Calculated properties

Compound & Space group & Method & Remark & Result \\
\hline
WSi$_{5}$C$_{6}$ & No. 3 & BEEF-vdW & - & density of states within about 0.4 eV of the Fermi level 0.397 states/eV per atom \\
Ni$_{5}$O$_{8}$ & No. 12 & PBEsol & not the ground state & magnetic moment 0.21 μB/atom \\
YScNi$_{2}$Zn & No. 44 & PBEsol & - & volume 16.6 Å³/atom \\
Ba$_{6}$RuPtPd$_{8}$Au$_{8}$ & No. 3 & HSE06 & - & formation energy -0.56 eV/atom \\